Relaxed structures from a DFT study of a Ga vacancy near the interface of SiO2 on the polar faces of Al0.25Ga0.75N

They can include metastable forms and reference structures, such as a clean host or a free molecule. Learned potentials proposed many of the starting structures, and made any amorphous part.

A periodic cell (Al40Ga117H12N150O146Si66, charge +3), relaxed in HSE06:
531
Lattice="11.0371 11.4701 0 -11.9201 11.4701 0 0.8757 -0.6175 24.9292" pbc="T T T"
N -9.142 8.884 0.424
N -2.983 7.187 0.462
N 5.618 7.796 0.482
N -3.285 18.648 0.481
N -2.091 4.159 0.649
N -6.829 11.115 0.574
N -2.467 15.603 0.64
N 0.144 6.454 0.653
N -6.04 7.965 0.657
N -5.638 16.395 0.693
N 5.804 16.354 0.705
N 2.888 17.234 0.68
N -0.22 17.938 0.695
N 1.049 3.41 0.839
N 3.291 5.724 0.785
N -0.739 9.549 0.847
N 4.077 9.843 0.835
N -3.686 10.332 0.838
N 7.82 10.313 0.816
N 4.7 10.746 0.766
N -4.657 13.389 0.829
N 6.77 13.355 0.823
N 0.626 14.885 0.806
N -1.119 21.053 0.824
N -1.101 1.129 0.909
N -10.012 11.924 0.86
N 1.448 11.964 0.889
N -1.492 12.577 0.884
N -7.734 14.179 0.936
N 3.699 14.201 0.886
Ga -3.456 5.42 1.235
Ga -7.354 9.342 1.198
Ga -3.82 16.877 1.236
Ga -0.349 4.675 1.321
Al -6.43 6.204 1.345
Ga -1.216 7.701 1.255
Ga -4.259 8.528 1.299
Ga 7.215 8.459 1.284
Al -10.383 10.099 1.277
Al 0.916 10.219 1.314
Ga -8.147 12.341 1.321
Ga -0.738 16.203 1.318
Ga 1.523 18.551 1.253
Ga -1.544 19.199 1.263
Ga -2.444 2.409 1.389
Ga 2.824 3.924 1.435
Al 5.074 6.239 1.36
Al 9.545 10.845 1.436
Al -2.01 10.861 1.447
Ga -5.109 11.577 1.354
Ga -2.865 13.856 1.376
Ga 2.356 15.54 1.399
Al 0.603 1.664 1.458
Ga 1.817 6.72 1.488
Ga 6.636 11.61 1.49
Al 0.122 13.198 1.468
Ga -5.96 14.67 1.466
Ga 5.481 14.662 1.494
Ga 3.047 12.626 1.584
N -3.431 5.458 3.217
N -6.448 6.235 3.248
N -1.198 7.719 3.212
N -4.303 8.499 3.242
N 7.184 8.484 3.229
N -7.349 9.253 3.197
N -10.354 10.008 3.187
N 1.124 9.987 3.156
N -3.849 16.926 3.207
N 1.562 18.506 3.236
N -1.608 19.207 3.216
N 0.632 1.66 3.311
N -0.302 4.702 3.259
N 5.037 6.234 3.258
N 1.959 7.009 3.324
N -2.013 10.806 3.305
N 9.455 10.799 3.296
N -5.123 11.58 3.29
N 6.353 11.566 3.328
N -8.173 12.349 3.278
N 0.217 13.129 3.312
N -2.909 13.879 3.313
N 8.534 13.879 3.321
N 2.395 15.485 3.327
N -0.718 16.174 3.259
N 2.826 4.013 3.353
N 4.133 9.231 3.445
N 3.301 12.357 3.38
N -5.976 14.699 3.374
N 5.481 14.685 3.393
Ga -2.082 4.215 3.924
Al -5.143 4.999 3.917
Al 3.318 5.747 3.942
Ga 0.127 6.475 3.943
Ga -2.971 7.231 3.901
Al -6.042 8.009 3.857
Al 5.431 8.014 3.895
Al -9.069 8.783 3.875
Al 2.438 8.781 3.918
Ga -0.699 9.496 3.875
Ga -3.81 10.288 3.921
Ga -6.885 11.041 3.917
Ga -9.95 11.819 3.878
Ga 1.494 11.797 3.946
Ga -1.58 12.605 3.941
Ga 9.894 12.6 3.933
Ga -7.76 14.142 3.945
Ga -2.496 15.686 3.913
Al -5.568 16.465 3.912
Al 2.846 17.249 3.901
Ga -0.242 17.966 3.877
Ga -3.377 18.7 3.888
Ga -1.105 20.986 3.873
Ga 1.045 3.447 3.95
Ga 7.693 10.242 3.951
Ga 4.592 10.969 3.979
Ga -4.682 13.364 3.957
Ga 6.783 13.372 4.004
Ga 3.713 14.194 4.018
Ga 0.614 14.934 3.953
N 3.256 5.765 5.821
N -2.945 7.253 5.841
N -6.049 8.037 5.762
N 5.462 8.011 5.811
N 2.383 8.74 5.841
N -0.692 9.518 5.803
N -9.966 11.826 5.813
N 1.506 11.812 5.848
N -5.568 16.449 5.8
N 5.898 16.451 5.804
N 2.811 17.238 5.795
N -0.231 17.93 5.838
N -3.369 18.724 5.833
N 1.981 20.225 5.795
N -1.125 20.997 5.807
N 1.008 3.456 5.869
N -2.026 4.219 5.859
N 0.185 6.451 5.872
N -3.839 10.319 5.864
N 7.64 10.314 5.881
N -6.862 11.022 5.871
N 4.621 11.043 5.923
N -1.579 12.592 5.858
N 9.889 12.592 5.856
N -4.705 13.322 5.883
N 6.764 13.323 5.912
N -7.783 14.134 5.873
N 3.687 14.143 5.916
N 0.576 14.925 5.869
N -2.454 15.692 5.851
Al 1.939 6.984 6.443
Al -7.319 9.267 6.446
Al 4.161 9.252 6.426
Al 1.507 18.468 6.418
Ga 0.632 1.631 6.476
Ga 2.798 3.965 6.462
Al -0.287 4.693 6.472
Ga -3.387 5.472 6.523
Ga 5.044 6.25 6.521
Ga -1.173 7.755 6.481
Ga -4.294 8.518 6.5
Ga 7.201 8.502 6.522
Ga 1.059 10.028 6.492
Ga -2.035 10.791 6.455
Ga 9.451 10.789 6.462
Al -5.138 11.571 6.479
Al 6.343 11.567 6.515
Ga -8.203 12.325 6.476
Ga 3.276 12.323 6.513
Ga 0.187 13.109 6.495
Ga -2.92 13.88 6.458
Ga 8.559 13.875 6.473
Ga -5.999 14.669 6.488
Ga 5.477 14.677 6.521
Ga 2.349 15.457 6.48
Al -0.718 16.179 6.455
Ga -3.817 16.942 6.514
Ga 4.586 17.732 6.503
Ga -1.593 19.223 6.46
Ga 0.636 21.517 6.457
N -0.288 4.667 8.343
N 1.939 6.956 8.332
N -0.721 16.145 8.332
N 1.505 18.441 8.313
N 0.661 1.583 8.41
N 2.821 3.922 8.387
N -1.191 7.779 8.412
N -7.284 9.239 8.353
N 4.194 9.236 8.35
N -10.396 10.103 8.413
N 1.073 10.103 8.434
N -2.024 10.773 8.38
N 9.454 10.774 8.387
N -5.144 11.586 8.367
N 6.338 11.585 8.397
N -8.234 12.363 8.421
N 3.24 12.366 8.448
N 0.222 13.058 8.421
N -2.926 13.862 8.368
N 8.547 13.86 8.38
N -6.038 14.705 8.433
N 2.379 15.403 8.399
N -1.625 19.247 8.401
N -3.432 5.448 8.466
N 5.077 6.245 8.5
N -6.404 6.253 8.487
N -4.331 8.488 8.454
N 7.158 8.487 8.473
N 5.438 14.706 8.455
N -3.868 16.921 8.46
Ga 2.399 8.764 8.905
Al -7.788 14.152 8.937
Ga -0.304 17.941 8.941
Ga 1.956 20.239 8.912
Ga 1.044 3.393 9.046
Ga -2.053 4.169 9.032
Ga 3.292 5.685 9.036
Ga 0.126 6.464 8.95
Ga -3.806 10.291 9.001
Ga 7.676 10.287 9.019
Ga -6.903 11.05 9.018
Ga 4.573 11.041 9.031
Al -9.948 11.848 9.047
Ga -1.599 12.577 8.981
Ga 9.882 12.577 8.981
Ga -4.696 13.386 9.019
Ga 6.78 13.385 9.043
Al 3.683 14.158 8.956
Ga -2.489 15.643 9.019
Ga 2.848 17.17 9.04
Ga -2.955 7.246 9.111
Al 5.436 8.013 9.148
Ga -0.691 9.545 9.098
Al 1.525 11.846 9.069
Ga 0.601 14.871 9.051
Al -5.583 16.427 9.141
Al 5.89 16.433 9.148
Ga -3.386 18.713 9.114
Ga -1.126 21.013 9.079
Al -6.044 8.015 9.151
N 2.37 8.687 10.826
N -7.822 14.202 10.767
N 3.65 14.206 10.783
N 1.93 20.165 10.841
N -2.038 4.107 10.935
N 0.163 6.487 10.868
N -3.771 10.295 10.912
N 7.707 10.296 10.93
N -1.61 12.589 10.877
N 9.866 12.59 10.877
N -2.476 15.58 10.924
N -0.271 17.962 10.862
N 0.998 3.309 10.986
N 3.214 5.725 11.011
N -2.935 7.243 11.044
N -6.936 11.028 10.997
N 4.536 11.024 11.017
N -9.915 11.865 10.995
N 1.56 11.859 11.009
N -4.653 13.389 10.962
N 6.818 13.388 10.985
N 0.559 14.784 10.987
N 2.771 17.203 11.013
N -3.371 18.713 11.049
N -6.125 8.079 11.138
N 5.354 8.081 11.133
N -0.642 9.581 11.084
N -5.597 16.407 11.1
N 5.879 16.409 11.103
N -1.08 21.053 11.073
Al 1.886 6.957 11.161
Al 1.446 18.433 11.184
Ga -0.274 4.674 11.534
Ga 9.446 10.835 11.548
Ga -5.116 11.586 11.507
Ga 6.358 11.582 11.528
Ga -8.101 12.477 11.495
Ga 3.369 12.478 11.509
Al -2.887 13.843 11.55
Ga -0.715 16.147 11.526
Al 0.555 1.536 11.563
Ga 2.759 3.895 11.643
Al -7.521 9.34 11.646
Al 3.947 9.328 11.634
Ga 1.191 10.043 11.582
Ga -10.289 10.057 11.559
Ga -2.036 10.835 11.556
Al 0.116 13.011 11.563
Al 8.589 13.841 11.56
Ga -6.088 14.555 11.566
Ga 5.383 14.558 11.582
Ga -3.312 5.41 11.669
Ga -1.139 7.74 11.746
Ga -4.251 8.545 11.677
Ga 7.227 8.541 11.685
Ga 2.314 15.372 11.658
Ga -3.75 16.878 11.668
Ga -1.575 19.211 11.743
Ga 4.979 6.224 11.802
Ga 4.536 17.69 11.813
O -6.838 13.45 13.01
O 4.61 13.454 13.027
O -8.755 9.718 13.098
O 2.626 9.681 13.077
O 0.225 0.91 13.164
H 2.816 3.792 13.164
O -0.206 12.418 13.174
O -2.602 13.606 13.239
O 8.883 13.595 13.246
H 2.366 15.284 13.182
O -0.105 5.142 13.27
H -0.936 7.847 13.265
O -4.994 11.391 13.274
O 6.488 11.399 13.297
O -0.549 16.615 13.261
H -1.365 19.325 13.262
O -2.791 5.244 13.383
O -3.945 8.917 13.441
O -3.237 16.7 13.384
O 7.515 8.912 13.453
O 4.959 6.105 13.633
O 4.504 17.493 13.639
O -2.4 11.044 13.702
O 9.066 11.031 13.749
Si -1.623 12.553 13.948
Si -3.983 10.409 14.02
Si 7.48 10.399 14.045
Si 9.854 12.534 13.955
Si -1.407 5.233 14.199
Si -1.849 16.685 14.194
Si -6.736 13.719 14.626
Si 4.747 13.749 14.634
O 2.795 19.127 14.648
O 3.253 7.713 14.736
Si -8.465 9.243 14.672
Si 2.942 9.281 14.667
O 4.309 10.102 14.842
O -5.57 14.858 14.81
O 5.925 14.884 14.754
O -7.07 9.975 14.948
Si 4.129 6.363 14.988
Si 3.675 17.8 14.986
O -8.223 14.154 15.088
O -1.327 3.999 15.237
O 2.996 5.216 15.223
O -1.414 6.548 15.183
O 3.279 14.17 15.162
O -1.758 15.452 15.227
O -1.856 17.993 15.185
O 2.552 16.667 15.314
O -0.843 1.448 15.483
O -4.553 10.481 15.542
O -6.352 12.452 15.533
O 5.181 12.502 15.546
O -1.298 12.912 15.487
O 6.857 10.441 15.557
O 1.144 3.236 15.692
O 1.773 9.589 15.744
O 0.712 14.678 15.719
Si 2.684 3.729 15.781
O -9.612 9.544 15.773
Si -6.102 10.897 15.848
Si 5.315 10.924 15.796
O -3.75 5.56 15.895
Si 2.243 15.181 15.874
O -4.194 17.006 15.919
Si -0.419 2.94 16.01
Si -0.856 14.4 16.018
Si -4.819 15.493 16.105
Si 6.664 15.518 16.058
Si -2.569 6.644 16.29
Si -3.009 18.09 16.29
O 5.04 6.532 16.364
O -6.453 6.558 16.352
O -2.925 8.228 16.529
O 8.575 8.215 16.508
O -0.7 9.693 16.581
O -1.026 21.011 16.594
O 7.675 14.451 16.732
O -3.793 14.433 16.765
Si 0.831 9.433 17.065
O 5.466 15.704 17.137
Si 0.508 20.801 17.099
O -5.991 15.697 17.209
O 3.03 3.743 17.34
Si 9.45 9.326 17.302
Si -2.118 9.389 17.33
O 4.739 10.589 17.269
O -6.565 10.589 17.361
O 2.52 15.173 17.453
O -0.875 3.014 17.577
O 8.642 10.712 17.583
O -1.3 14.505 17.583
Si 5.573 5.724 17.701
O -2.041 6.152 17.743
O -3.001 10.713 17.656
Si 5.13 17.195 17.663
O 0.938 7.968 17.803
O -2.487 17.632 17.756
O 0.683 19.35 17.846
Si -2.431 2.929 18.064
O 1.288 10.578 18.146
Si -2.847 14.401 18.092
O -10.133 10.484 18.186
O -4.583 6.237 18.493
O 6.897 6.236 18.56
Si 3.061 4.611 18.672
O 4.344 5.605 18.745
O 3.952 17.04 18.749
O 1.737 5.54 18.763
O -1.653 8.911 18.814
Si 4.859 11.013 18.809
Si 2.7 16.015 18.797
O -2.093 20.324 18.813
Si -3.078 5.737 18.913
Si -6.601 11.123 18.879
Si 7.987 11.463 18.872
O -3 13.028 18.907
O 8.397 13.009 18.861
Si -3.496 17.207 18.945
O 6.412 11.32 19.011
Si -3.522 11.515 18.985
O -7.533 12.451 19.01
O 1.412 16.976 19.022
O -2.912 4.125 19.064
Si 1.258 7.04 19.107
O -3.341 15.6 19.083
O -5.099 11.553 19.208
O 4.027 12.357 19.155
Si 1.003 18.525 19.225
O 4.375 9.702 19.682
Si -10.353 11.064 19.687
Si 1.107 11.124 19.668
O 3.191 3.458 19.787
O 2.52 7.758 19.834
O -7.087 9.897 19.844
O 1.968 1.145 19.853
O 1.602 12.637 19.936
O 2.975 14.86 19.902
O 2.23 19.297 19.946
Si -8.502 13.342 19.967
Si 9.872 9.805 20.123
O -0.411 10.915 20.137
O 11.058 10.881 20.105
Si 3.094 13.27 20.133
O 0.038 6.848 20.177
Si -1.606 9.83 20.151
O 8.509 10.675 20.224
O -0.29 18.437 20.221
O -2.618 6.463 20.281
O -2.936 10.718 20.276
O -2.958 17.897 20.317
Si 3.121 9.082 20.486
Si -8.264 9.157 20.674
O 2.001 10.21 20.665
O -9.484 10.22 20.757
Si -1.325 7.109 21.003
Si -1.673 18.602 21.004
O -1.445 8.701 21.28
O -1.948 20.18 21.288
O -7.822 13.322 21.425
O 3.764 13.151 21.619
O 5.485 11.202 21.681
O 3.479 8.682 22.044
O -7.848 8.749 22.202
O -5.874 11.67 22.231
Ga 6.378 9.87 22.365
O -1.396 6.458 22.535
Si 4.889 12.445 22.526
Si -6.807 12.91 22.567
O -1.597 18.012 22.556
O 6.084 8.162 22.727
O 1.283 7.333 23.012
O -0.005 4.213 23.249
O -5.377 8.747 23.187
O -6.028 14.194 23.226
O 4.912 15.633 23.213
O 1.155 18.837 23.245
O -2.72 4.067 23.334
O 2.785 4.843 23.304
Si 2.634 8.121 23.284
O 1.322 11.81 23.32
O -1.318 13.341 23.302
O 5.995 13.325 23.302
O -3.056 15.22 23.255
O -0.402 15.814 23.288
O 2.346 16.206 23.323
O -4.152 17.508 23.275
O -1.329 1.876 23.395
O 5.43 5.656 23.377
O -4.086 6.297 23.366
O 1.538 0.908 23.51
Ga -5.414 10.508 23.515
O 7.556 10.604 23.488
O 4.278 18.109 23.483
Si 2.289 19.912 23.532
Ga 1.097 5.58 23.58
Si -2.532 6.772 23.645
O 8.678 8.264 23.566
O -2.782 8.351 23.551
O -1.079 10.253 23.645
O 10.245 10.375 23.558
O -3.637 10.96 23.576
Si 6.445 6.956 23.718
O -9.451 9.921 23.671
O 3.995 11.638 23.729
O -7.803 12.218 23.716
Si -1.578 14.848 23.746
Ga 6.567 15.148 23.669
Ga -4.774 15.464 23.696
Ga 0.797 17.098 23.659
Si -2.714 18.214 23.687
Si -1.301 3.431 23.761
Si -5.313 7.311 23.804
Ga -0.434 11.921 23.83
Si 3.8 16.583 23.803
Ga -0.194 0.583 23.861
Si 3.957 5.58 24.049
Si 8.839 9.798 23.991
Si -2.586 9.862 24.003
Si -9.189 11.469 24.036
Si 2.513 11.146 24.089
O 3.539 7.183 24.292
O 2.43 9.452 24.301
H 1.95 2.752 24.745
H -3.766 12.718 24.737
H 7.58 12.694 24.73
H 1.533 14.299 24.712
H -0.275 20.503 24.733
H 0.04 9.024 24.759
H 4.666 13.528 24.8
H -6.792 13.661 24.854
